| Crystal | Symmetry | System | Theory | Surface energy γ [J/m2] |
|---|---|---|---|---|
| Ti11IrB24 (01-12) | R-3m, rhombohedral | - | r2SCAN | 3.4 |
| Mg2Ni4C (0 0 1) | I41/amd, tetragonal | without spin polarization | r2SCAN | 1.5 |
| InSn2Sb | I-42d | (116) surface | r²SCAN+rVV10 | 0.6 |
| Fe3GaAl2 (1 1 0) | Pmmm, orthorhombic | - | r2SCAN | 1.7 |
| LaZn11 | I41/amd | (101) surface | r2SCAN | 1.2 |
| niccolite (NiAs) | - | (11-20) face, without spin polarization | r2SCAN | 0.9 |
| Sc3SbS (1 1 2) | Pnma, orthorhombic | - | r²SCAN+rVV10 | 1.3 |
| NaAg15Ga16Se24S8 (1 -1 0) | P1, triclinic | - | r2SCAN | 0.4 |
| Ca2Au6Ge3 | P-62m | (11-21) surface | r2SCAN | 0.8 |
| 4H-BaRhO3 (11-20) | - | - | r2SCAN | 1.1 |
| η6-Cu5Sn4 (0 1 0) | - | - | r2SCAN | 0.8 |
| Sc6Ga2O (1 0 0) | Fm-3m, cubic | - | r²SCAN+rVV10 | 1.4 |
| ScHf3Zr2 (21-31) | P-62m, hexagonal | - | r2SCAN | 1.9 |
| chalcopyrite ZnGeAs2 | I-42d | (102) surface | r²SCAN+rVV10 | 0.9 |
| La2Pd5Ge2 (1 0 2) | P4/mmm, tetragonal | - | r2SCAN | 1.2 |
| RuZn4 | I4/m | (110) surface | r2SCAN | 1.1 |